{"formula": "bare Cu(111)", "case": "ordered monolayer of the thiol C7H8S (R-SH → RS* + ½ H2, R = benzyl), 3.64 molecules per nm², 1 per cell", "xc": "rev-vdW-DF2", "remark": "without the metal adatoms that real thiolates bind", "mean number of bonds to the surface [per molecule]": 3, "mean bond length from the molecule's S to the surface's Cu [Å]": 2.43}